Simulation summary

At the DFT-PBEsol level, cubic BaBiFeO$_{6}$Sr (F$\bar{4}$3m, No. 216) (pressurized to 4 GPa) (remark: not the ground state) shows a length of lattice vector a of 8.104 Å, a D$_{calc}$ of 7.311 g cm⁻³ and a mean nearest-neighbour (NN) spacing of 2.091 Å.
At the PBE+SOC level, orthorhombic Ag$_{2}$CuSn (Pmn2$_{1}$, No. 31) (pressurized to 12 GPa) shows a D(E) averaged from about 0.2 eV below to about 0.2 eV above E$_{F}$ of 0.232 states/eV per atom.
At the DFT-PBE level, hexagonal As$_{3}$BaCo$_{9}$P$_{2}$ (P6$_{3}$/mmc, No. 194) shows a V/N of 14 A^3/atom.
According to PET-OMAD-S (machine-learned potential), orthorhombic Si$_{2}$TaTi (Cmmm, No. 65) ((010) biaxial strain, ε$_{∥}$ = +1.6%, ε$_{⊥}$ = 0) has a lowest zone-center optical phonon frequency (negative if imaginary) of -60.29 cm⁻¹.
According to DFT-PBEsol, orthorhombic Hf$_{2}$O$_{6}$Zr (C222, No. 21) has a conduction-band effective mass of 0.63 m_e.
At the DFT (LDA) level, tetragonal Br$_{2}$CuLi (P$\bar{4}$m2, No. 115) (+1.5% isotropic strain within the (001) plane) shows a calculated direct gap E$_{g}$,dir of 1.626 eV.
At the WC level, orthorhombic AlCoMoTi (Pmmm, No. 47) (-1.5% isotropic strain within the (010) plane) shows a V/N of 13 A^3/atom.
According to DFT-PBEsol, hexagonal As$_{7}$Co$_{9}$Mg$_{5}$ (P$\bar{6}$, No. 174) (lattice fixed to that of Mg$_{5}$Co$_{9}$P$_{7}$) has a D(E) averaged from about 0.4 eV below to about 0.4 eV above E$_{F}$ of 0.625 states/eV per atom.
According to MACE-MPA-0 (machine-learned potential), hexagonal AlC$_{6}$Ta$_{8}$Ti (P$\bar{6}$m2, No. 187) has an elastic stiffness constant C$_{44}$ of 91.02 GPa.
At the DFT-r2SCAN level, monoclinic Ge$_{2}$NiPt (P2$_{1}$/c, No. 14) (-3.6% [001] uniaxial strain) shows a D(E) averaged from about 0.4 eV below to about 0.4 eV above E$_{F}$ of 0.316 states/eV per atom and a uniaxial stress (tension positive) of -5.853 GPa.
According to PET-OMat-S (machine-learned potential), rhombohedral Co$_{3}$FeMnPd$_{3}$ (R$\bar{3}$m, No. 166) has a bulk elastic modulus of 160 GPa.
According to revPBE, monoclinic Al$_{2}$GaInO$_{6}$ (Cm, No. 8) has a conduction-band effective mass of 0.31 m_e.